Within SCAN, Ga₄PBi₃ [No. 215] (on the lattice of Ga4AsBi3) is found to have a density of states within about 0.2 eV of the Fermi level of 0.091 states/eV per atom.

Within PBEsol, YHf₂Al₄ [No. 139] (+1.6% biaxial strain in the (001) plane) is found to have a density of states within about 0.2 eV of the Fermi level of 0.880 states/eV per atom, an energy relative to the unstrained cell of 6.132 meV/atom and a mean in-plane stress, positive in tension of 2.999 GPa.

Within r2SCAN, Mn₂B [No. 140] is found to have a density of states within about 0.2 eV of the Fermi level of 0.788 states/eV per atom.

Within HSE06, CuPbH6 [R-3m] is found to have a density of states within about 0.2 eV of the Fermi level of 0.133 states/eV per atom.

Ba₂SrRuS₆ [No. 148] was studied in PBEsol, where its density of states within about 0.2 eV of the Fermi level equals 0.971 states/eV per atom, its spin polarisation near the Fermi level equals 10.47 % and its largest spin moment on one atom equals 1.213 μB.

Within LDA, TiTaNiSi3 [Amm2] is found to have a density of states within about 0.2 eV of the Fermi level of 0.596 states/eV per atom.

Within PBEsol, MnFe₂Zn₃ [No. 65] is found to have a density of states within about 0.2 eV of the Fermi level of 0.586 states/eV per atom, a spin polarisation near the Fermi level of -33.69 % and a largest spin moment on one atom of 2.663 μB.

Within PBEsol, TaCo₅Al₄ [No. 123] (at 6 GPa) is found to have a density of states within about 0.2 eV of the Fermi level of 0.389 states/eV per atom.

W₅Al₂C₃ [No. 166] was studied in PBEsol, where its density of states within about 0.2 eV of the Fermi level equals 0.615 states/eV per atom.

Mg₂HgSnSe₄ [No. 25] was studied in r2SCAN, where its density of states within about 0.2 eV of the Fermi level equals 0.186 states/eV per atom, its shear modulus (Hill average) equals 29.07 GPa, its Young's modulus (Hill average) equals 75.16 GPa, its Poisson's ratio (Hill average) equals 0.293, its longitudinal speed of sound in a polycrystal equals 4.021 km/s and its transverse speed of sound in a polycrystal equals 2.177 km/s.

Au5Sn [R32] (-3% biaxial strain in the (11-20) plane) was studied in PBEsol, where its density of states within about 0.2 eV of the Fermi level equals 0.292 states/eV per atom and its mean in-plane stress, positive in tension equals -3.777 GPa.

BaMgAg₂Al [No. 119] (+0.5% uniaxial strain along [110]) was studied in PBEsol, where its density of states within about 0.2 eV of the Fermi level equals 0.566 states/eV per atom, its energy relative to the unstrained cell equals 0.066 meV/atom and its uniaxial stress, positive in tension equals 0.159 GPa.

Within r2SCAN, Hf3SiC [Cmcm] (-2.4% biaxial strain in the (001) plane) is found to have a density of states within about 0.2 eV of the Fermi level of 0.489 states/eV per atom, an energy relative to the unstrained cell of 20.48 meV/atom and a mean in-plane stress, positive in tension of -8.637 GPa.

Ca₂MgPt₄Ge₃ [No. 115] was studied in HSE06, where its density of states within about 0.2 eV of the Fermi level equals 0.424 states/eV per atom.

Within LDA, La₂Cu₂PbSn [No. 187] (-1.6% biaxial strain in the (0001) plane) is found to have a density of states within about 0.2 eV of the Fermi level of 0.398 states/eV per atom, an energy relative to the unstrained cell of 6.046 meV/atom and a mean in-plane stress, positive in tension of -2.595 GPa.

Within HSE06, Lu₅BiS₄ [No. 71] is found to have a density of states within about 0.2 eV of the Fermi level of 0.358 states/eV per atom.

Within PBEsol+D3, Cu2HgGeSeTe3 [Cm] is found to have a density of states within about 0.2 eV of the Fermi level of 0.085 states/eV per atom.

ordered Zr₀.₈Ti₀.₂Mg [No. 123] (+2% biaxial strain in the (001) plane, other dimensions held) was studied in TASK, where its density of states within about 0.2 eV of the Fermi level equals 0.554 states/eV per atom.

RuMo3 [P21/m] was studied in PBEsol, where its density of states within about 0.2 eV of the Fermi level equals 0.911 states/eV per atom.

Within PBEsol, W4IrRh3 [Fmm2] is found to have a density of states within about 0.2 eV of the Fermi level of 0.689 states/eV per atom.

Within MGGAC, W₂CoAl₃ [No. 166] (+3% biaxial strain in the (0001) plane) is found to have a density of states within about 0.2 eV of the Fermi level of 0.294 states/eV per atom.

Within r2SCAN, Fe₂CoPd [No. 65] (+0.5% biaxial strain in the (001) plane) is found to have a density of states within about 0.2 eV of the Fermi level of 0.535 states/eV per atom, a spin polarisation near the Fermi level of -53.54 % and a largest spin moment on one atom of 3.063 μB.

Within PBEsol, Ba₃Pb₄ [No. 71] is found to have a density of states within about 0.2 eV of the Fermi level of 0.645 states/eV per atom.

Within MS2, Ge₃Si₄C₃ [No. 160] (at 6 GPa) is found to have a density of states within about 0.2 eV of the Fermi level of 0.146 states/eV per atom.